Computed values

Task: estimate the DFT (r2SCAN) result for rhenium at the coincidence-lattice interface of copper (111) with the nitrogen-terminated (0001) face of WC-type TaN (optimal segregation site, A = 0.66 nm² per solute, coincidence lattice of 4:3 surface meshes, azimuthal rotation 30°, TaN strained by -0.6% and -0.6%) (remark: an idealized interface, with no sites tried inside the TaN).
Answer: smallest Re-N spacing around the Re solute 1.98 angstrom, smallest Re-Cu spacing around the Re solute 2.53 angstrom, Bader charge of the rhenium solute 0.78 e, magnetic moment of the Re solute (Hirshfeld) 0.00 Bohr magnetons and Voronoi volume of the Re solute 11.0 Å^3